Calculated properties

O vacancy with added NH near the interface of SiO2 on the polar faces of 4H-SiC (model 3), 0.8 Å into a-SiO2 from interface 1 (a-SiO2 on Si-face (0001) 4H-SiC) | TASK (remark: one site in one model; one charge is only metastable; the passivant doesn't stay bonded at the defect; its rebonding leaves an atom further out short of a bond; the same calculation in HSE06 missed its lab check) | position of the +1/0 charge transition level relative to the valence-band maximum of 4H-SiC -1.23 eV | position of the 0/-1 charge transition level relative to the valence-band maximum of 4H-SiC 3.35 eV
C_i near the Al2O3/4H-SiC(0001) interface, 5.4 Å into the 4H-SiC from interface 2 (4H-SiC C face (000-1) against Al2O3), q=+2 bonding 1 C + 2 Si, q=-2 bonding 4 Si | HSE06 hybrid DFT (remark: one site in one model; the defect moves or rebonds away from this site; its depth differs with its charge; this method missed its lab check) | position of the -1/-2 charge transition level relative to the valence-band maximum of 4H-SiC 2.65 eV | EC − E(-1/-2) for 4H-SiC 0.49 eV | (-1/-2) charge transition level above the a-Al2O3 VBM 5.20 eV | E_CBM(a-Al2O3) − ε(-1/-2) 0.23 eV